Task: estimate the HSE06 result for Ba2Pb2As2O (space group I4/mmm) (on the lattice of Ba2Ca2As2O).
Answer: calculated VBM–CBM gap 0.00 eV

Q: What does r2SCAN give for PtAuAg2 (space group P-6m2, #187)?
A: The calculated VBM–CBM gap is 0.00 eV.

Q: What does HSE06 give for NaLi3Sr2S4 (space group Cm) (on the lattice of NaLi3Sr2Se4)?
A: The calculated VBM–CBM gap is 4.01 eV.

Task: estimate the DD-RSH-CAM result for RbKTeSe (space group P3m1, #156).
Answer: calculated VBM–CBM gap 2.34 eV

Q: What does HSE06 give for MgTiRuIr (space group F-43m, #216) ((111) in-plane biaxial strain of -1%)?
A: The calculated VBM–CBM gap is 0.00 eV.

Task: estimate the HSE06+D3(BJ) result for Ta2NbPtS8 (space group Pmm2).
Answer: calculated VBM–CBM gap 0.00 eV

Task: estimate the HSE06 result for CsTlCu2Br3Cl (space group P1, #1).
Answer: calculated VBM–CBM gap 3.86 eV

Task: estimate the HSE06 result for SrPb4S5 (space group Immm).
Answer: calculated VBM–CBM gap 1.49 eV

Q: What does M06-SX give for BeCdO2 (space group Pmn21, #31)?
A: The calculated VBM–CBM gap is 2.95 eV.

Task: estimate the TM result for Ta4C3O (space group Pm-3m, #221).
Answer: calculated VBM–CBM gap 0.00 eV

Task: estimate the rMS-RPBEl result for Ti2Ga (space group P63/mmc).
Answer: calculated VBM–CBM gap 0.00 eV

Q: What does HISS give for L12 TaIr3 (space group Pm-3m) (at 2 GPa)?
A: The calculated VBM–CBM gap is 0.00 eV.